r2SCAN gives Au on Ti's site in amorphous Ru50Ti50 (mean over sites) (remark: not checked against measurements; a learned potential made the glass; only 1 site gave a value; sites were chosen for an easy hop of the host's atom) a binding energy to a neighbouring Ti vacancy (positive if they attract) of 0.23 eV and a barrier to hop into a neighbouring Ti vacancy of 0.94 eV. r2SCAN gives interstitial H at the Σ5 (310)[001] symmetric tilt grain boundary in fcc Cu (one H atom per 0.20 nm² of boundary, pulled along its normal at 0 K with the lateral lattice held, 40-site bicrystal 3.6 Å across at its narrowest with boundaries 12 Å apart) a mean lateral stress (at the highest normal stress, tension positive) of 10.6 GPa and a shear stress on the boundary plane (at the highest normal stress) of 0.0 GPa. r2SCAN+rVV10 predicts that a Cl atom (bonded to Cl) of intact adsorbed Cl2 on hydroxylated monoclinic HfO2(001), with 7.6 bridging OH per nm² (coverage 0.95 per nm²) has a bond length Cl-Cl of 2.07 Å and a height above the adsorbate-free surface's top heavy atom of 2.7 Å. r2SCAN gives a Ga atom (bonded to 4 O and 1 H; to 5 O without the defect; 2.02 Å from the defect) at an O vacancy with one H 3.1 Å away (charge -1; as H on metal; the missing O was bonded to 1 In, 1 Ga and 2 Zn; the metals nearest to the vacant site are In at 1.7 Å, In at 2.1 Å, Zn at 2.2 Å, Ga at 2.7 Å and Zn at 3.2 Å) in amorphous InGaZnO_x (In/Ga/Zn molar ratio 1/1/2) (remark: not checked against measurements; a learned potential made the glass; metals trap two of the electrons, and in HSE06 such forms are almost never as stable as charge +1; includes a lasting rearrangement of the glass; without the cell's charged background, about 0.2 eV higher per unit of positive charge; with the core hole its sign may differ) an initial-state Ga 1s binding-energy shift (relative to its element's mean in the defect-free film) of -0.04 eV and an initial-state Ga 1s binding-energy shift (relative to the same atom without the defect) of 0.33 eV. r2SCAN gives the N–N complex (NO–NO) in argutite (GeO2) (charge +2, C1 symmetry, further mode above the host's phonon bands: the 2nd highest of 2, largest on an O with 3 Ge as neighbours) a harmonic wavenumber of 906 cm-1. r2SCAN predicts that an O atom (bonded to 2 In and 2 Ga; 2.11 Å from the defect) at an O vacancy (charge +2; the missing O was bonded to 3 In and 1 Ga; nearest metals In at 2.0 Å, In at 2.1 Å, Ga at 2.3 Å, In at 2.5 Å and Ga at 3.3 Å) in amorphous indium gallium oxide with an atomic In:Ga ratio of 1:1 (remark: such values missed their lab check; a learned potential made the glass) has a quadrupole coupling C_Q of ¹⁷O of -1.84 MHz and a field-gradient asymmetry η of 0.74. HSE06 predicts that C on O's site near the interface of amorphous SiO2 on amorphous InGaZnO4 (6.4 Å into the amorphous InGaZnO4 from interface 2) (remark: one site in one model; shallow levels aren't counted; includes a wider rearrangement of the stack; its depth differs with its charge) has a stable charge with the Fermi level at the VBM of amorphous InGaZnO4 of 6 e and a stable charge with the Fermi level at the CBM of amorphous InGaZnO4 of 4 e. r2SCAN predicts that NbSi2 (P6222) (C40-type, sheared along [01-10] on the (0001) plane, remaining stresses relaxed to zero) (remark: this method missed its lab check) has an ideal shear strength (first peak of the true stress) of 23.0 GPa and a ratio of the ideal strength to the shear modulus of 0.158. r2SCAN+rVV10 on rev-vdW-DF2 geometries predicts that an ordered monolayer of C6H6O (R-OH → RO* + H*, R = phenyl, H* on a surface anion) on clean β-Ga2O3(010) (1.46 molecules/nm², 1 per cell) (remark: this kind of calculation missed its lab check; such changes were mostly too negative; includes a rearrangement of the surface) has a change in work function on coating (the step in the vacuum level, with no band bending) of -0.15 eV. r2SCAN+rVV10 on r2SCAN geometries predicts that cleavage along the (10-10) plane of HfB2 (P6/mmm) (AlB2-type lattice, fracture surfaces ending in Hf and B respectively, their top layers 0.91 Å apart in the bulk) (remark: not checked against measurements; r2SCAN probably overstates the clean faces' magnetism) has a relaxed work of separation (both faces together, in the 1×1 cell) of 9.09 J/m², a rigid work of separation (both faces together, unrelaxed) of 10.15 J/m² and a peak traction (in rigid separation, estimated at r2SCAN's peak opening) of 60.1 GPa. r2SCAN on HSE06 geometries predicts that Be on Al's site next to Li on Al's site in wurtzite AlN (P63mc) (charge -1, spin 1, about C1 symmetry, nucleus: N with 3 Al at 1.89 to 1.90 Å and 1 Li at 2.30 Å, 3.44 Å from the atom with the most spin) (remark: in a test radical the isotropic part was over 25% off the all-electron value) has an isotropic ¹⁴N hyperfine coupling a of 19.7 MHz and an axial ¹⁴N hyperfine coupling b (A∥ = a + 2b) of 15.7 MHz. TASK predicts that an O vacancy near the interface of orthorhombic HfO2(100) on amorphous SiO2 (d = 4.4 Å from interface 1 into a-SiO2, local coordination 2 × Si) (remark: one site in one model; a metastable level in HSE06; not converged with the cell's size; the same calculation in HSE06 missed its lab check) has a transition level above valence band of orthorhombic HfO2 (+2/+1) of 3.77 eV. HSE06 predicts that the S–C complex (SO–CSi) in α-quartz SiO2 (lowest-energy configuration for each charge state) (remark: not checked against measurements) has a change in formation energy at a hydrostatic volume change of -1.5% (charge 0) of -37 meV, a change in formation energy at a hydrostatic volume change of +1.5% (charge 0) of 43 meV, a change in formation energy at -2% biaxial strain in the (001) plane (charge 0) of -66 meV, a change in formation energy at +2% biaxial strain in the (001) plane (charge 0) of 101 meV, a change in formation energy at -1% strain under uniaxial stress along [100] in the most favourable orientation (charge 0) of -65 meV and a change in formation energy at +1% strain under uniaxial stress along [100] in the most favourable orientation (charge 0) of -4 meV. PBEsol on rescaled r2SCAN geometries predicts that a freestanding 1.73 nm (111) film of AuAl2 (Fm-3m) (15 atomic planes, both surfaces ending in Al 0.87 Å above the adjacent Au plane as cut) has a density of states at the Fermi level of 0.408 states/(eV atom). r2SCAN+rVV10 gives the O3 + bare diamond(100)-(2×1) symmetric-dimer system (molecularly adsorbed at 0.99 per nm²) (remark: this method missed its lab check; a lower magnetic state wasn't used) an adsorption energy (negative if bound) of -5.07 eV. r2SCAN predicts that Pt migration by the interstitial mechanism in hexagonal La2O3 (P-3m1) (path: the lowest for long-range travel within one plane, charge +2) (remark: a rival form or path lies close; not checked against measurements) has a migration barrier at a hydrostatic volume change of -1.5% of 1.928 eV, a migration barrier at a hydrostatic volume change of +1.5% of 1.863 eV, a migration barrier at -2% biaxial strain in the (001) plane of 1.821 eV, a migration barrier at +2% biaxial strain in the (001) plane of 1.873 eV, a migration barrier at -1% strain under uniaxial stress along [100] in the most favourable orientation of 1.849 eV and a migration barrier at +1% strain under uniaxial stress along [100] in the most favourable orientation of 1.858 eV.